Computed values

α-cristobalite SiO₂(101) with 4.9 OCH₃ per 100 Å², etch step (*O)3Si(OCH3) + HF(g) + HF(g) → (*O)3SiF + CH3OH(g) + HF(g) (HF replacing OCH3, with a second HF as the proton's relay), 1.63 nm² supercell / HSE06-D3(BJ)//r²SCAN+rVV10 (remark: r2SCAN+rVV10 missed its lab check on barriers) / activation barrier (from the adsorbed state): 1.04 eV / transition-state energy (relative to the separated reactants): 0.11 eV / reverse barrier (from the adsorbed products): 1.42 eV / overall barrier (largest rise from any state to a later one, desorption included): 1.06 eV